Within PET-OMat-S (machine-learned potential), InZnScMg in F4̄3m is found to have a shear modulus (Hill average) of 20.85 GPa, a Young's modulus (Hill average) of 55.65 GPa, an elastic constant C11 of 67.11 GPa, an elastic constant C12 of 50.47 GPa, an elastic constant C44 of 37.88 GPa and a Poisson's ratio (Hill average) of 0.334.
NiPd₃Si₃Ge in Pm was studied in PET-OMat-S (machine-learned potential), where its shear modulus (Hill average) equals 51.51 GPa, its Young's modulus (Hill average) equals 137.7 GPa, its highest zone-centre vibration of the computed cell equals 382.1 cm⁻¹, its energy of mixing from Pd3NiGe4 and Pd3NiSi4 in the Pm structure equals 4.023 meV/atom, its Poisson's ratio (Hill average) equals 0.336 and its longitudinal speed of sound in a polycrystal equals 5.265 km/s.